{"compound": "BaSrSi", "space_group": "Pnma", "system": "(101)-oriented surface, outermost layer Ba, subsurface Si", "method": "r2SCAN", "tensile surface stress averaged over directions [N/m]": 0.2}
{"compound": "zinc-blende Si0.5Ge0.5", "space_group": "F-43m", "system": "P–H defect pair (P_Ge–H_i), ordered alloy", "method": "r2SCAN", "remark": "at or just beyond a band edge in HSE06", "transition level above valence band (+2/0) [eV]": -0.25}
{"compound": "ferroelectric LiTaO3", "space_group": "R3c", "system": "Li vacancy", "method": "r²SCAN with HSE06 band edges", "remark": "further charges may be stable", "unpaired electrons (charge +1)": 0.00, "unpaired electrons (charge 0)": 1, "unpaired electrons (charge -1)": 0.00}
{"compound": "lacunar spinel AlMo4S8", "space_group": "F-43m", "system": "(311)-oriented surface, outermost layer S, subsurface S, Al (out of AlMo) and 2 Mo, from the bulk band edges", "method": "r2SCAN", "ionization energy [eV]": 5.43}
{"compound": "ordered In0.5Al0.5As", "space_group": "R3m", "system": "vacancy on the In sublattice, growth conditions giving the lowest defect formation energy", "method": "r²SCAN+rVV10 with HSE06 band edges", "remark": "further charges may be stable", "formation energy with Fermi level in mid gap [eV]": 2.50}
{"compound": "Sr2Zr3O8", "space_group": "C2/m", "system": "Sr antisite on the Zr site, 4h position, fractional coordinates 0, 0.26, 0.5, optimal growth conditions for forming this defect", "method": "r²SCAN with HSE06 band edges", "formation energy with Fermi level at valence band top (charge +3) [eV]": 2.68, "formation energy with Fermi level at valence band top (charge +2) [eV]": 3.15, "formation energy with Fermi level at valence band top (charge +1) [eV]": 4.09, "formation energy with Fermi level at valence band top (charge 0) [eV]": 5.07, "formation energy with Fermi level at valence band top (charge -1) [eV]": 5.39, "formation energy with Fermi level at valence band top (charge -2) [eV]": 7.05}
{"compound": "GaS", "space_group": "P-6m2", "system": "Br on S's site, site 2i at 2/3 1/3 0.15, in the growth that favours it most", "method": "r²SCAN+rVV10 with HSE06 band edges", "formation energy with Fermi level in mid gap [eV]": 1.06}
{"compound": "RbNaO", "space_group": "P4/nmm", "system": "(100)-oriented surface, outermost layer RbNaO, subsurface RbNaO", "method": "r2SCAN", "surface energy [J/m2]": 0.45}